Computed values

W2MnPtNi2 [P4mm] was studied in r²SCAN, where its DOS near EF (about ±0.4 eV) equals 0.765 states/eV per atom and its maximum local spin moment equals 3.415 μ_B.
K2Mg2SbBi [P4mm, #99] was studied in GGA-PBEsol, where its cell volume per atom equals 31.9 Å^3/atom.
Ni7PtCuMn3 [Pmmm, #47] was studied in r²SCAN, where its DOS near EF (about ±0.4 eV) equals 0.594 states/eV per atom, its spin polarization around the Fermi energy equals -29.71 % and its maximum local spin moment equals 3.697 μ_B.
Within r²SCAN, ordered Ta0.5Nb0.5O2 [Pmn21, #31] is found to have a DOS near EF (about ±0.4 eV) of 0.416 states/eV per atom.
Within PET-MAD-S 1.6 (machine-learned potential), Pt3Nb2 [Immm, #71] (remark: without LO-TO splitting) is found to have a highest phonon wavenumber at q = 0 (without LO–TO splitting) of 207 cm^-1.
Within MACE-MPA-0 (machine-learned potential), Ca2Lu2O5 [P4/mmm] (remark: without LO-TO splitting) is found to have a highest phonon wavenumber at q = 0 (without LO–TO splitting) of 734 cm^-1.
ordered Hf0.5Zr0.5Fe2 [F-43m, #216] (in the HfFe4Pd lattice) was studied in HSE, where its calculated band-gap energy equals 0.00 eV.
Within GGA-PBEsol, AuPF6 [Fm-3m, #225] is found to have a cell volume per atom of 17.6 Å^3/atom.